Ag$_{3}$CsSe$_{2}$ (space group C2/m)
functional: r²SCAN+rVV10
theoretical E$_{gap}$: 0.5 eV